Calculated properties

formula; symmetry; theory; result
La2Ag5Al5; Pmmm; r2SCAN, with independent particles; "film k at 193 nm 1.82; film refractive index at 193 nm 0.93; thickness giving an optical density (OD) of 3 at a wavelength of 193 nm 62 nm"
Mn3Fe; Pmmm, #47; r2SCAN, with independent particles; "film k at 193 nm 1.83; film refractive index at 193 nm 1.30; thickness giving an optical density (OD) of 3 at a wavelength of 193 nm 60 nm"
calcium bismuthide (Ca3Bi2); P-3m1, #164; r2SCAN with the gap of HSE06, with independent particles; "film k at 193 nm 1.66; film refractive index at 193 nm 0.83"
Ca2AlGe3; Pnma; r2SCAN, with independent particles; "film k at 193 nm 2.12; film refractive index at 193 nm 1.13"
D019 trititanium aluminide; -; r2SCAN, with independent particles; "film k at 193 nm 1.76; film refractive index at 193 nm 1.62"
Sc3Pd5; Cmcm, #63; r2SCAN, with independent particles; "film k at 193 nm 2.13; film refractive index at 193 nm 1.00; thickness giving an optical density (OD) of 3 at a wavelength of 193 nm 53 nm"
KVO2(SO4); P212121; r2SCAN+U with the gap of HSE06, with independent particles; "film k at 193 nm 0.48; film refractive index at 193 nm 1.83"
HfNb2Mo; F-43m; r2SCAN, with independent particles; "film k at 193 nm 2.88; film refractive index at 193 nm 1.01; thickness giving an optical density (OD) of 3 at a wavelength of 193 nm 38 nm"
CrV2Te4; C2/m, #12; r2SCAN, with independent particles; "film k at 193 nm 1.46; film refractive index at 193 nm 1.76"
A15 niobium-tin; -; r2SCAN, with independent particles; "film k at 193 nm 2.40; film refractive index at 193 nm 1.82"
CsPb3Bi; I4mm, #107; r2SCAN+rVV10, with independent particles; "film k at 193 nm 1.63; film refractive index at 193 nm 0.51"
In3Te2Se2; R-3m, #166; r2SCAN+rVV10, with independent particles; "film k at 193 nm 2.17; film refractive index at 193 nm 1.31; thickness giving an optical density (OD) of 3 at a wavelength of 193 nm 51 nm"
NiIr3; I4/mmm; r2SCAN+rVV10, with independent particles; "film k at 193 nm 1.99; film refractive index at 193 nm 0.96"
GeSb4S7; P-3m1, #164; r2SCAN with the gap of HSE06, with independent particles; "film k at 193 nm 1.91; film refractive index at 193 nm 1.13"
CaV13O18; P1, #1; r2SCAN+U with the gap of HSE06, with independent particles; "film k at 193 nm 0.44; film refractive index at 193 nm 2.18"
Ti3Mn2In; P4/mmm, #123; r2SCAN, with independent particles; "film k at 193 nm 2.32; film refractive index at 193 nm 1.12; thickness giving an optical density (OD) of 3 at a wavelength of 193 nm 48 nm"
Fe3Pd8; C2/m, #12; r2SCAN, with independent particles; "film k at 193 nm 1.63; film refractive index at 193 nm 0.97; thickness giving an optical density (OD) of 3 at a wavelength of 193 nm 69 nm"
CuNiMnO4; P4122, #91; r2SCAN+U with the gap of HSE06, with independent particles; "film k at 193 nm 1.41; film refractive index at 193 nm 1.99"
Ca10Al6Ge9; R-3m; r2SCAN with the gap of HSE06, with independent particles; "film k at 193 nm 2.05; film refractive index at 193 nm 1.02"
Sr3CaPd; Cm, #8; r2SCAN, with independent particles; "film k at 193 nm 0.98; film refractive index at 193 nm 0.92; thickness giving an optical density (OD) of 3 at a wavelength of 193 nm 114 nm"
W3Fe3N; Fd-3m; r2SCAN, with independent particles; "film k at 193 nm 2.55; film refractive index at 193 nm 1.72; thickness giving an optical density (OD) of 3 at a wavelength of 193 nm 42 nm"
Sc2Mg2Zr; I4/mmm, #139; r2SCAN, with independent particles; "film k at 193 nm 1.83; film refractive index at 193 nm 0.66"
TaNb2Ga; Cmmm; r2SCAN, with independent particles; "film k at 193 nm 2.92; film refractive index at 193 nm 1.37; thickness giving an optical density (OD) of 3 at a wavelength of 193 nm 37 nm"
Nd11Rh4Cd9; Cmmm, #65; r2SCAN, with independent particles; "film k at 193 nm 1.88; film refractive index at 193 nm 1.01; thickness giving an optical density (OD) of 3 at a wavelength of 193 nm 60 nm"
Pb3Sn; P-4m2; r2SCAN, with independent particles; "film k at 193 nm 1.65; film refractive index at 193 nm 0.66; thickness giving an optical density (OD) of 3 at a wavelength of 193 nm 71 nm"
La10Si8O3; P6/mmm, #191; r2SCAN+rVV10, with independent particles; "film k at 193 nm 1.97; film refractive index at 193 nm 1.44"
CaCr3(P2O7)2; P21/c, #14; r2SCAN+U with the gap of HSE06, with independent particles; "film k at 193 nm 0.07; film refractive index at 193 nm 1.88"
Ni7Al; Fm-3m; r2SCAN, with independent particles; "film k at 193 nm 2.00; film refractive index at 193 nm 1.33"
hafnium oxysulfide (HfOS); P213, #198; r2SCAN with the gap of HSE06, with independent particles; "film k at 193 nm 1.80; film refractive index at 193 nm 3.02"
K3TiSe3; C2/m; r2SCAN+rVV10 with the gap of HSE06, with independent particles; "film k at 193 nm 1.04; film refractive index at 193 nm 1.88"
Mg3Pd4Bi; R-3m, #166; r2SCAN, with independent particles; "film k at 193 nm 1.45; film refractive index at 193 nm 1.28"
MnPdAs; P-62m; r2SCAN, with independent particles; "film k at 193 nm 1.77; film refractive index at 193 nm 1.78"